Formula, Space group, System, Method, Remark, top zone-centre optical mode [cm-1]
CoRh2In, "Fm-3m, cubic", -, DFT (PBEsol), without LO-TO splitting, 217
Co2GaGe, "Fm-3m, cubic", "(001) biaxial strain, ε = +4.5%", MACE-MPA-0 (machine-learned potential), without LO-TO splitting, 209
SnPb2CGe2, "I-4m2, tetragonal", applied [001]–[110] shear of +5.4%, hybrid DFT (HSE06), without LO-TO splitting, 434
ordered ZnSe0.25S0.5Te0.25, "I-4, tetragonal", "(100) biaxial strain, ε = -1%", DFT (PBEsol), without LO-TO splitting, 312